First-principles data

With r2SCAN, with independent particles, we obtain for Pd3AgBi (P21/m) an Im(ñ) of the film at 193 nm of 1.56, an index of refraction of the film at 193 nm of 1.42 and a layer thickness d (OD = 3, λ = 193 nm) of 70 nm.

With rev-vdW-DF2, we obtain for GeSbTe (C2/m) a magnetic moment of 0.00 Bohr magnetons per atom.

Calculations on chalcopyrite CdSnP2 (I-42d) with r2SCAN+rVV10 yield a maximum directional lattice thermal conductivity at room temperature from the Boltzmann transport equation with r2SCAN of 16.98 W m⁻¹ K⁻¹.

With DFT-HSE06, we obtain for BaGeO3 (I41/a) a formation energy from the elements of -2.18 eV per atom.

Calculations on spinel magnesium thioaluminate with DFT-r2SCAN yield a formation energy from the elements of -1.39 eV per atom.

With DFT-r2SCAN, we obtain for the V-Cr compound VCr8 (I4/mmm) a mass density of 6.66 g/cm3, an energy above the convex hull of competing phases of 6 meV/atom, an E_coh of 3.61 eV per atom and a DOS(EF) of 0.33 per eV per atom.

Calculations on ordered CdSe0.5S0.5 (P3m1) with HSEsol yield a calculated band gap Eg of 1.63 eV.

Calculations on brownmillerite dicalcium aluminate with a fit to the RPA's screening (on r2SCAN's bands) yield a range-separation parameter μ of 1.44 Å⁻¹.